IrBa$_3$O$_6$ (#12) | r²SCAN | magnetization M 0.00 μB/atom
RhSbSe (#198) | perturbation theory (r²SCAN) | electronic relative permittivity ε$_{el}$ provided to AMSET 19.7